Computed values

optB88-vdW//rev-vdW-DF2 predicts that cleavage of hydrogen from surface-bound CH3CC, with CH2CC and H both staying adsorbed, on Ni2Al3(10-11) terminated by aluminum (remark: not checked against measurements) has a surface reaction energy ΔE, each adsorbate in its own cell of -0.13 eV.
rev-vdW-DF2 predicts that the reaction Ti(CH3)Cp2* → TiCp2* + CH3* on Si/Ti-terminated Ti5Si3(0001) (remark: this method puts whole depositions too far uphill; the program warned about an electronic state; an adsorbate's ring lies on the surface, and has nearly left its metal) has a surface reaction energy ΔE, each adsorbate in its own cell of -0.87 eV.
HSE06-D3(BJ)//r²SCAN+rVV10 with a ωB97M-V cluster correction gives the reaction O-AlMe(OiPr)* + NH3 → O-AlMe(NH2)* + iPrOH (co-reactant's ligand exchange; following O-H* + AlMe2(OiPr) → O-AlMe(OiPr)* + CH4; the grafted Al is bonded to one O and one OH of the surface) on (101) face of α-cristobalite (SiO2) bearing 4.9 single silanols (≡Si–OH) per square nanometre (computational cell spanning 1.63 nm^2) (remark: not checked against measurements) a ΔE_rxn from separated reactants to products still adsorbed on the surface of -0.17 eV.
r²SCAN+rVV10 gives the etch step (*GeF)(*Si)2SiF + F(g) → (*GeF)(*Si)SiF2 + *Si• (F• breaking the Si-Si back bond) on Si0.5Ge0.5(100) (2×1) reconstruction with one F on each atom of the dimers (one Si whose initial neighbour distances are F 1.59, Si 2.35, Si 2.36, Ge 2.47 Å, in a 1.22 nm² cell) (remark: not checked against measurements; its electronic state is in doubt; one random arrangement of the alloy) an energy of the product relative to the separated reactants of -3.65 eV and a reaction energy ΔE = E(product) − E(separated reactants), most favorable site found of -3.79 eV.
HSE06-D3(BJ)//r²SCAN+rVV10 predicts that the reaction O-H* + O-TiCl3* → (O)2TiCl2* + HCl (later ligand exchange; following O-H* + TiCl4 → O-TiCl3* + HCl; the grafted Ti is bonded to one O and two OH of the surface) on α-phase Al2O3(0001) surface after hydroxylation, with an areal density of bridging OH of 15.3 nm⁻² (1.37 nm² simulation cell) (remark: not checked against measurements) has a reaction energy to the separated products at the best site found of 1.10 eV.
r²SCAN+rVV10 predicts that the ligand transfer F* + Zn(acac)2 → acac* + ZnF(acac), which hands acac to the added Al atom (originally bonded to 5 F) on defective α-AlF3(01-12) surface with one AlF3 added as an ad-unit (in-plane supercell area: 1.92 nm2) (remark: not checked against measurements; the product has a lower form) has a reaction energy from the strongest-bound state located to the separated products of 3.26 eV.
RPBE//rev-vdW-DF2 gives CH3CHO* dissociation to CH3CO* + H* at the (111) surface of platinum (remark: not checked against measurements) a surface reaction energy ΔE, each adsorbate in its own cell of -0.99 eV.
r²SCAN+rVV10 predicts that the reaction Si-H + HBr → Si-Br + H2 of one molecule with one Si-H bond in a-Si:H (10% H, H12Si108 cell) (lowest-lying among such bonds considered) (remark: this method missed its lab check on reaction energies; a learned potential made the glass; some cells of the glass have a lower form) has a ΔE_rxn (vs. free molecule + empty glass, by-product removed to the gas phase, negative = favourable) of -0.99 eV.
optB88-vdW//rev-vdW-DF2 gives Ta(CH3)Cl2(ads) → TaCl2(ads) + CH3(ads) on ε-TaN(10-11) (N termination) (remark: this method puts whole depositions too far uphill) a surface reaction energy ΔE, each adsorbate in its own cell of -0.19 eV.
RPBE//r²SCAN+rVV10 gives the reaction SiH4(g) → SiH3* + H* (dissociative adsorption) at two atoms of one trimer (bare As and bare As) on clean (2×2)-reconstructed GaAs(111)B surface (1.66 nm² simulation cell) (remark: not checked against measurements; other bonds change too) an E(product) − E(separated reactants) of 1.61 eV.
optB88-vdW//rev-vdW-DF2 predicts that the reaction CH3OH* → CH2OH* + H* on Ru(0001) precovered with 2.0 CH2CHCHCH2 per nm² (1.02 nm² cell) (remark: not checked against measurements) has a surface reaction energy ΔE, each adsorbate in its own cell of -0.12 eV.
r²SCAN+rVV10//rev-vdW-DF2 gives SiH2SiH2* → 2 SiH2* on Si-terminated Mo3Si(110) with 4.4 nm⁻² of preadsorbed Cl (periodic surface cell of 1.35 square nanometres) (remark: not checked against measurements) a surface reaction energy ΔE, each adsorbate in its own cell of -0.37 eV.